Simulation summary

amorphous oxide of In and Zn in the atomic ratio 5:1, Zn atom (bonded to 5 O; 3.37 Å from the defect) at an O vacancy holding one H (charge -1; as H on metal; the missing O was bonded to 4 In; nearest metals In at 1.7 Å, In at 2.4 Å, In at 2.4 Å, In at 2.8 Å and Zn at 3.4 Å); HSE06 on r2SCAN geometries (remark: such values missed their lab check; a learned potential made the glass; metals trap two of the electrons, and in HSE06 such forms are almost never as stable as charge +1); ⁶⁷Zn NMR quadrupolar coupling parameter C_Q: -29.5 MHz
alpha-Al2O3 [#167], calcium–vacancy complex (Ca_Al–Va_Al), lowest-energy configuration for each charge state; r2SCAN (remark: not checked against measurements); Ω_rel for q = -2 with EF at the valence-band maximum: 16.3 Å^3; trace of the relaxation volume tensor for q = -2, EF at the CBM: 0.4 Å^3; formation energy shift per percent of tensile biaxial (001) strain, q = -2, at EF = EV: -456 meV/%; minimum ∂E_form/∂ε over orientations, uniaxial tension along [100] with lateral relaxation, charge state -2, Fermi level at Ev: -243 meV/%; strain coefficient of the formation energy (tension positive) for uniaxial loading along [100] with free lateral relaxation, most positive over orientations, charge -2, Fermi level at EV: -81 meV/%
fluorinated monoclinic ZrO2(-111) surface at a F coverage of 18.0 nm⁻², reaction Zr(NMe2)* + F* + HNMe2(g) → Zr(NMe2)2* + HF(g) at a top Zr atom (originally bonded to 6 F; already out on the surface, 6.4 Å from its lattice site), for a reconstructed variant of the surface, lateral cell area 1.33 nm²; RPBE//r2SCAN+rVV10 (remark: not checked against measurements; includes a rearrangement of the surface; the surface has many rebuilt forms, and lower ones may exist; the surface is metastable, as it has a lower form); ligand uptake energy (negative = exothermic): 1.37 eV
Al3 As4 In1 [#215], tungsten on the indium site (W_In), ordered alloy; DD-RSH-CAM; E_ZPL (hole capture, initial charge 0): 1.27 eV; dFC (hole capture, initial charge state 0): 0.19 eV; average phonon energy ⟨ħω⟩ for hole trapping at a defect of charge 0: 31 meV; lower-bound estimate of the Huang–Rhys parameter S for hole trapping in charge state 0: 6.1; classical barrier ΔEb for non-radiative hole capture in the 0 charge state: 1.55 eV; luminescence band maximum for radiative capture of a hole by the defect with charge 0: 1.08 eV